Computed values

Q: What does HSE06 give for SrCaLi2HfSe5 [Cm]?
A: The average distance between Sr and its 7 nearest neighbours is 3.164 Å and the average distance between Ca and its 7 nearest neighbours is 3.076 Å.